First-principles data

Crystal  Space group  Method  Result
Ti$_2$WAl$_3$  P2/m  LDA  density of states within about 0.4 eV of the Fermi level 0.625 states/eV per atom
CaPd$_2$Sn  R$\bar{3}$m  HSE06  calculated band gap 0.00 eV